First-principles data

Crystal	Space group	Method	Result
BaMn(BO3)2	R-3	r2SCAN+U	average on-site IFC (Ba) 95 N/m; average on-site IFC (Mn) 468 N/m; average on-site IFC (B) 584 N/m; average on-site IFC (O) 326 N/m
LaPS	Pnma	DFT-r2SCAN	average on-site IFC (La) 129 N/m; average on-site IFC (P) 147 N/m; average on-site IFC (S) 99 N/m
Mn2NbO3(PO4)	Cm	r2SCAN+U	average on-site IFC (Mn) 134 N/m; average on-site IFC (Nb) 683 N/m; average on-site IFC (P) 959 N/m; average on-site IFC (O) 286 N/m
CaHf(AsO4)2	I-4m2	DFT-r2SCAN	average on-site IFC (Ca) 195 N/m; average on-site IFC (Hf) 291 N/m; average on-site IFC (As) 797 N/m; average on-site IFC (O) 277 N/m
Zn2OS	I-42d	DFT-r2SCAN	average on-site IFC (Zn) 135 N/m; average on-site IFC (O) 179 N/m; average on-site IFC (S) 170 N/m
K2SmMoO4(PO4)	Ibca	DFT-r2SCAN	average on-site IFC (K) 34 N/m; average on-site IFC (Sm) 249 N/m; average on-site IFC (Mo) 978 N/m; average on-site IFC (P) 1025 N/m; average on-site IFC (O) 290 N/m
Sr2ZnIrO6	I4/m	DFT-r2SCAN	average on-site IFC (Sr) 94 N/m; average on-site IFC (Zn) 133 N/m; average on-site IFC (Ir) 728 N/m; average on-site IFC (O) 180 N/m
SrAu2Ga2	P4/nmm	DFT-r2SCAN	average on-site IFC (Sr) 57 N/m; average on-site IFC (Au) 80 N/m; average on-site IFC (Ga) 89 N/m
CuGaGeS4	I-4	DFT-r2SCAN	average on-site IFC (Cu) 65 N/m; average on-site IFC (Ga) 180 N/m; average on-site IFC (Ge) 245 N/m; average on-site IFC (S) 156 N/m
Ca2CdSb2	Pnma	r2SCAN+rVV10	average on-site IFC (Ca) 60 N/m; average on-site IFC (Cd) 74 N/m; average on-site IFC (Sb) 92 N/m
Ca4GeN4	P21/c	DFT-r2SCAN	average on-site IFC (Ca) 130 N/m; average on-site IFC (Ge) 376 N/m; average on-site IFC (N) 175 N/m
AgCSO3F3	R-3	r2SCAN+rVV10	average on-site IFC (Ag) 57 N/m; average on-site IFC (C) 762 N/m; average on-site IFC (S) 1179 N/m; average on-site IFC (O) 357 N/m; average on-site IFC (F) 281 N/m